Calculated properties

Interstitial O in MoSi2 in I4/mmm (under 1 bar each of H2O and H2, if no compound forms) was studied in r2SCAN+rVV10 on rescaled r2SCAN geometries (remark: not checked against measurements), where its base-10 logarithm of the solid solubility of oxygen at 100 °C in atoms per matrix atom equals -48.0, its base-10 logarithm of the solid solubility of oxygen at 400 °C in atoms per matrix atom equals -27.6 and its base-10 logarithm of the solid solubility of oxygen at 800 °C in atoms per matrix atom equals -18.0.
the reaction cyclo[C(CH)CCCHCH]* → CHCCHCHCC* on Al-terminated D023-ZrAl3(110) was studied in r2SCAN+rVV10//rev-vdW-DF2 (remark: the same calculation in rev-vdW-DF2 missed its lab check), where its ETS − EIS, with the adsorbed reactant as initial state equals 1.70 eV.
the reaction Ru(C2H5)Cp(CO)2* → Ru(C2H5)(CO)2* + (Cp)* on Ru(0001) precovered with 10.1 O per nm² (in-plane cell area 1.59 nm²) was studied in RPBE//rev-vdW-DF2 (remark: a lower path may have been missed; DFT didn't follow the whole path; the reactant is unbound in this method, so this means little), where its ETS − EIS, with the adsorbed reactant as initial state equals 0.57 eV.
the gas-phase protolysis NbF5 + PH3 → Nb(PH2)F4 + HF was studied in transition-state theory with Eckart tunneling on ωB97M-V//ωB97X-D3(BJ) (remark: this method missed its lab check on rates), where its log10 of the per-collision reaction probability at 100 °C in the high-pressure limit equals -21.3, its log10 of the per-collision reaction probability at 200 °C in the high-pressure limit equals -17.6, its log10 of the per-collision reaction probability at 300 °C in the high-pressure limit equals -15.2 and its log10 of the per-collision reaction probability at 400 °C in the high-pressure limit equals -13.5.
The etch step Cl(g) → Cl (on the site's own Si), with the surface's Si-Si and Si-Si (the named bond) parted, and Si-Cl formed (the first reaction of Cl• near the Si-Si back bond of (*Si)2SiCl2; once the site has reacted with 1 Cl2) on Si(111) whose top-layer Si atoms each carry one Cl (surface area of 1.15 nm² per cell) was studied in RPBE//r2SCAN+rVV10 (remark: r2SCAN+rVV10 missed its lab check on barriers; an adsorbed atom starts beneath the surface; another bond may react more easily; includes the strain of a crowded layer; semilocal DFT tends to lower or remove radicals' barriers; without the halogen atom's spin-orbit coupling), where its transition-state energy relative to the separated reactants equals 0.33 eV.
Within RPBE//rev-vdW-DF2, H2O adsorbed on N(CH3)2-precovered Mo(110) with 4.5 N(CH3)2 per nm² (in-plane cell area 1.12 nm²) (remark: the same calculation in rev-vdW-DF2 missed its lab check on clean surfaces) is found to have an adsorption energy E_ads (negative = bound) of 0.19 eV.
Within LC-ωPBE-D3(BJ)/SMD//B3LYP-D4, the oxidative attack of HO2⁻ on the Si–Si bond of the Si(SiH3)F2–SiH3 cluster model of Si in water (with 2 extra water molecules treated explicitly, 1 mol L⁻¹ etchant, oxidation via a multistep mechanism) (remark: this method missed its lab check) is found to have an overall free-energy barrier ΔG‡ (25 °C, largest climb from the reactants or any earlier minimum) of 40.6 kJ/mol and a log10 of the pseudo-first-order Eyring rate constant per bond in s⁻¹ at 25 °C and 1 mol/L etchant of 5.7.
Within r2SCAN+rVV10 with HSE06 band edges, Pd substituting for Bi in rhombohedral Bi2Te3 (remark: a charge may not be stable; a further charge may be stable; this method missed its lab check) is found to have a lowest value of q among the stable charge states of -3 e.
Within harmonic transition-state theory on rev-vdW-DF2, CH3NC(CH3)O(ads) → CH3CNCH3(ads) + O(ads) on the Cu(111) surface (remark: this method missed its lab check on barriers) is found to have a log10 of the forward rate constant in s⁻¹ at 200 °C of -6.3, a log10 of the forward rate constant in s⁻¹ at 300 °C of -3.0, a log10 of the forward rate constant in s⁻¹ at 400 °C of -0.7 and a 300 °C reverse rate constant per site at unit coverages, log10(k/s⁻¹) of 7.6.
Within rev-vdW-DF2, the band of the bend of NH bonded to N and Ru (mixed with the twist of NH2 bonded to N and Ru; the higher in wavenumber of 2 such; one mode per cell) at the reacting site after the step O-Ru(EtCp)* + N2H4 → O-Ru(NHNH2)* + EtCpH (earlier: Ru(EtCp)(dmpd) binds at O-H and loses dmpd as Hdmpd; dmpd = 2,4-dimethylpentadienyl) on SiO2(101) (α-cristobalite, 4.9 single silanols/nm²) (in-plane cell area of 1.6 nm²) (remark: such values missed their lab check in r2SCAN+rVV10; the product may have lower forms) is found to have a harmonic frequency ω of 1354 1/cm.
Within HSE06 (partly with r2SCAN force constants) + T-matrix and Boltzmann transport, As in an interstitial position in monoclinic HfO2 in P21/c (defect charge +3, conc. 1E20 cm-3, w/o free-carrier scattering, directional avg.) (remark: the same calculation in r2SCAN missed its lab check on dopants that give free carriers; the defect's scattering is probably a little low; the host's anharmonic force constants fit less well than usual) is found to have a lattice thermal conductivity κL at 300 K with the defect modeled as a massless force-constant perturbation of 9.55 W/mK.
Be substituting for Al in AlN (charge 0, spin 1/2, about C3v symmetry, nucleus: N with 3 Al at 1.88 to 1.89 Å, with the most spin) was studied in r2SCAN on HSE06 geometries (remark: in a test radical the isotropic part was over 25% off the all-electron value), where its isotropic hyperfine parameter A_iso of ¹⁴N equals 43.2 MHz and its nitrogen-14 anisotropic hyperfine parameter (A∥ − a)/2 equals 34.3 MHz.
Pd_i migration in cubic Y2O3 (path: the lowest for long-range travel, charge 0) was studied in DFT (r2SCAN) (remark: a rival form or path lies close; it may have changed its form; not checked against measurements), where its activation energy for migration in the most favorable orientation, (001) biaxial strain of +2% equals 0.408 eV.
Within HSE06 on r2SCAN geometries, an O atom (bonded to 2 Ga; to 3 Ga without the defect; 3.12 Å from the defect) at an O vacancy holding one H (charge +1; as H on metal; the missing O was bonded to 3 Ga; nearest metals Ga at 1.9 Å, Ga at 2.2 Å, Ga at 2.2 Å, Ga at 3.2 Å and Ga at 3.4 Å) in glassy Ga2O3 (remark: such values missed their lab check; a learned potential made the glass) is found to have a NQCC C_Q for ¹⁷O of -5.05 MHz.
Within DFT (r2SCAN), Ga substituting for Zr complexed with Hf substituting for Zr in baddeleyite (ZrO2) (q = -1) (remark: such values missed their lab check) is found to have an initial-state ΔEB(O 1s), defective minus perfect crystal, for a single atom 1.3 Å from the defect centre (lower signed value of 2 site types there) of -0.37 eV, an initial-state ΔEB(O 1s) w.r.t. perfect crystal (one atom at r = 1.3 Å from defect center, higher-valued of 2 site types at this r) of -0.27 eV, an initial-state O 1s BE shift vs. pristine bulk (one atom, 2.4 Å from defect center) of -0.22 eV, an initial-state O 1s BE shift vs. pristine bulk (one atom, 2.5 Å from defect center) of -0.24 eV, an initial-state O 1s BE shift vs. pristine bulk (one atom, 2.6 Å from defect center) of -0.13 eV and an initial-state O 1s BE shift vs. pristine bulk (one atom, 2.7 Å from defect center) of -0.31 eV.
Within spin-polarized r2SCAN+rVV10 on geometries relaxed without spin, a shorted capacitor of polar (Pca21) Hf0.5Zr0.5O2 (001) on Ti-ended TiN(111) and under W(110) (8 cation planes thick, ordered alloy, rock-salt TiN and bcc W strained to fit the film, abrupt single-domain model, polarization counted from cubic fluorite, polarized toward the top interface) (remark: the same calculation in HSE06 missed its lab check) is found to have an n-type SBH (polarization away from the interface) of 1.03 eV.
Within HSE06 on r2SCAN geometries, a Ga atom (bonded to 4 O; 3.76 Å from the defect) at an O vacancy (charge +2; the missing O was bonded to 1 In, 1 Ga and 1 Zn; nearest metals Zn at 1.7 Å, Ga at 1.9 Å, In at 2.3 Å, Ga at 3.5 Å and Ga at 3.8 Å) in amorphous In-Ga-Zn-O (In:Ga:Zn = 2:3:1) (remark: such values missed their lab check; a learned potential made the glass) is found to have a quadrupole interaction constant C_Q of the ⁷¹Ga nucleus of -14.8 MHz.
(Ca, Ti) co-doped layered hexagonal AlN with 16.7% Ca and 16.7% Ti on the cation sites, layers held flat (lattice-matched in plane to wurtzite (0001), biaxially strained by -2%, one SQS supercell (Al32Ca8Ti8N48)) was studied in r2SCAN+rVV10 (remark: not checked against measurements), where its energy relative to the wurtzite film equals 479.7 meV per formula unit.
F substituting for O complexed with Ga substituting for Ge in rutile GeO2 (charge 0, atom: O with 2 Ge at 1.86 Å and 1 Ga at 1.93 Å, 1.9 Å from the defect) was studied in PBEsol ΔSCF on r2SCAN geometries (remark: such values missed their lab check), where its ΔBE(O 1s) vs. defect-free bulk equals -0.39 eV.
Within DD-RSH-CAM, interstitial Co in ZnInGaO4 in R3m (remark: this charge state isn't settled) is found to have a shortest Co–O bond length, q = +2 of 2.04 Å.
hydrogen interstitial (H_i) in amorphous In-Sn oxide with In:Sn = 5:1 (realization no. 2 of the 155-atom cell) was studied in r2SCAN + transition-state theory (remark: a learned potential made the glass; not checked against measurements), where its kinetic isotope effect for diffusion, DH/DD, at 100 °C equals 1.8, its kinetic isotope effect for diffusion, DH/DD, at 200 °C equals 1.6, its kinetic isotope effect for diffusion, DH/DD, at 300 °C equals 1.5 and its kinetic isotope effect for diffusion, DH/DD, at 400 °C equals 1.5.
An O atom (neighbours Ga at 1.87 Å (which has 5 O), Zn at 1.93 Å (4 O), Zn at 2.00 Å (3 O); 3.2 Å from the defect) at an O vacancy (charge 0; the missing O was bonded to 1 Ga and 3 Zn; nearest metals Zn at 1.6 Å, Zn at 1.6 Å, Zn at 1.9 Å, Ga at 2.2 Å and Ga at 3.2 Å) in amorphous Ga-Zn-O with Ga:Zn = 1:1 was studied in DFT (r2SCAN) (remark: not checked against measurements; a learned potential made the glass; with the core hole its sign may differ), where its initial-state O 1s core-level binding energy shift relative to the O average in the defect-free film equals -0.22 eV and its O 1s BE shift (initial state only, same atom, defective minus pristine) equals -0.38 eV.
SiH2IOH + H2O → SiH2(OH)2 + HI (gas-phase protonolysis) was studied in r2SCAN-D4//ωB97X-D3(BJ), where its molar reaction enthalpy ΔrH at T = 298 K equals -24.9 kJ/mol.
Be substituting for Zn in ordered inverse spinel Zn2SnO4 in P4122 (Wyckoff 4a site, 6-fold coordinated by O, mean neighbour distance 2.13 Å) was studied in hybrid DFT (HSE06) (remark: a charge may not be stable; the host's gap may be too narrow), where its (+/0) level relative to the valence band maximum equals 0.44 eV and its (+/0) level's depth below the conduction band minimum equals 2.87 eV.